Calculated properties

TiRhCoCd in F4̄3m; PET-OMat-S (machine-learned potential); bulk modulus 167 GPa
RbK₃I₄ in Cmmm; DFT (PBEsol); bulk modulus 12 GPa
MgZn3Te4 in P-43m; DFT (PBEsol); bulk modulus 45 GPa
CrFeNi6 in P4/mmm; MEAM (force field); bulk modulus 185 GPa
Cd₅SnS₅Se in Cm; PET-OMat-S+D3(BJ) (machine-learned potential); bulk modulus 42 GPa
Cd₅S₄Se in I4/m; DFT (PBEsol); bulk modulus 81 GPa
Zr2FeN in P63/mmc; DFT-LDA; bulk modulus 189 GPa
In₃P₂Sb in I4/mmm; DFT (PBEsol); bulk modulus 71 GPa
fcc Ti; vdW-DF-cx; bulk modulus 118 GPa; vs observed: Ti (P63/mmc): bulk modulus = 107.3 GPa (300 K)
Cd₂ZnS₂Te in P3m1; PET-OMat-S (machine-learned potential); bulk modulus 46 GPa
NaInAsH in P63mc; MACE-MPA-0 (machine-learned potential); bulk modulus 24 GPa
Nb₆Mo in C2/m; PET-OMat-S (machine-learned potential); bulk modulus 180 GPa